Calculated properties

| formula | space group | method | result |
|---|---|---|---|
| AuPt$_{2}$Mg$_{3}$La$_{3}$ | P-62m | DFT (r2SCAN) | density of states at the Fermi energy including spin-orbit interaction 0.75 per eV per atom |
| BiLa$_{3}$As | Pnma | r2SCAN+rVV10 | density of states at the Fermi energy including spin-orbit interaction 0.52 per eV per atom |
| ScZr2Au | P4mm | DFT (r2SCAN) | density of states at the Fermi energy including spin-orbit interaction 0.74 per eV per atom |
| ZnAuPt$_{2}$ | P4/mmm | DFT (r2SCAN) | density of states at the Fermi energy including spin-orbit interaction 0.38 per eV per atom |
| CaLa3Ir | P-1 | DFT (r2SCAN) | density of states at the Fermi energy including spin-orbit interaction 0.98 per eV per atom; atomization energy per atom with SOC 4.39 eV atom⁻¹ |
| Cu$_{3}$Ir$_{2}$Ti$_{4}$ | P-3m1 | DFT (r2SCAN) | density of states at the Fermi energy including spin-orbit interaction 0.42 per eV per atom; atomization energy per atom with SOC 5.24 eV atom⁻¹ |
| Hf$_{2}$Se$_{3}$ | C2/c | DFT (r2SCAN) | density of states at the Fermi energy including spin-orbit interaction 0.40 per eV per atom |
| Ga$_{3}$Pt$_{12}$Fe | P4/mmm | DFT (r2SCAN) | density of states at the Fermi energy including spin-orbit interaction 0.65 per eV per atom |
| AuAgSb$_{4}$ | P2$_{1}$/c | r2SCAN+rVV10 | density of states at the Fermi energy including spin-orbit interaction 0.43 per eV per atom |
| Hf3NbIn2 | Cmmm | DFT (r2SCAN) | density of states at the Fermi energy including spin-orbit interaction 0.69 per eV per atom |
| Al$_{3}$Au$_{8}$Cu$_{2}$ | Cmmm | DFT (r2SCAN) | density of states at the Fermi energy including spin-orbit interaction 0.31 per eV per atom |
| RhPt$_{2}$Ge | Fmmm | DFT (r2SCAN) | density of states at the Fermi energy including spin-orbit interaction 0.80 per eV per atom |